DFT results

Formula	Case	Functional	Remark	per-cell infrared absorption intensity for light polarized normal to the surface [km/mol]
low-cristobalite SiO2(101) (single-silanol coverage: 4.9 nm⁻²)	band of the symmetric C-H stretch of CH2 bonded to two C (2 modes per cell) at the reacting site after the step O-H* + SiMe3(NC4H8) → O-SiMe2(NC4H8)* + CH4, 1.6 nm² supercell	PBEsol	not checked against measurements; the product may have lower forms	4.9